DFT results

The (100) surface of Mg4PdAl in I422 (6.7 Å film) was studied in r2SCAN meta-GGA (remark: doubtful), where its density of states within about 0.2 eV of the Fermi energy equals 0.409 states/eV per atom.
Within DFT (PBEsol), a (100) slab of tetragonal Ti$_2$NbCN$_2$ in I4mm (7.6 Å thick) is found to have a density of states within about 0.2 eV of the Fermi energy of 0.410 states/eV per atom.
Within DFT (PBEsol), a (100) slab of tetragonal FePt$_2$Ni in I$\bar{4}$m2 (7.4 Å thick) is found to have a density of states within about 0.2 eV of the Fermi energy of 1.139 states/eV per atom, a spin polarisation in the vicinity of the Fermi level of -45.87 % and a maximum site-projected spin moment of 3.185 μ_B.
Within rVV10, tetragonal MnRuSe$_2$ in P$\bar{4}$m2 is found to have a density of states within about 0.2 eV of the Fermi energy of 0.541 states/eV per atom, a mean carrier speed at the Fermi energy of 3.339 10⁵ m/s, a spin polarisation in the vicinity of the Fermi level of -4.13 %, a Voigt–Reuss–Hill shear modulus of 22.70 GPa, an E$_{Hill}$ of 57.37 GPa and a single-crystal elastic constant C11 of 97.47 GPa.